Calculated properties

Within rev-vdW-DF2, H-adatom-decorated Mo_W in isolated 1L 2H-WS2 (remark: not checked against measurements) is found to have a formation energy when neutral (from bcc Mo, H2 gas and bcc W) of 1.50 eV. Within r2SCAN+rVV10, H-adatom-decorated Nb_Mo in isolated 1L 2H-MoSe2 (remark: the same atoms are lower as another defect; a lower bound, as the guest's own compounds aren't counted; not checked against measurements) is found to have an E_form (neutral, Mo-rich, Nb ref. bcc Nb, H ref. H2 gas) of -0.05 eV and an E_form (neutral, Se-rich, Nb ref. bcc Nb, H ref. H2 gas) of -2.09 eV.